{"compound": "amorphous SiO2 with 4.1 OH per nm²", "system": "etch step (*O)3SiF + HF(g) + MeOH(g) → (*O)2SiF2 + *OH + CH3OH(g) (HF breaking the Si-O back bond, with MeOH as the proton's relay), at the Si that starts bonded to F at 1.58, O at 1.60, O at 1.61 and O at 1.63 Å, whose 1.63 Å bond breaks, 1.45 nm² cell", "method": "HSE06-D3(BJ)//r²SCAN+rVV10 with a ωB97M-V cluster correction", "remark": "r2SCAN+rVV10 missed its lab check on barriers; one patch of a glass that a learned potential made; one site of one small amorphous model; the reference surface relaxed to a lower form; the surface is metastable, as it has a lower form", "E_act (adsorbed reactants → TS) [eV]": 0.68, "TS energy relative to isolated reactants [eV]": -0.55, "reverse barrier height measured from the adsorbed product state [eV]": 1.45, "effective activation energy Ea,eff (largest rise from any state to any subsequent state, desorption included) [eV]": 0.71}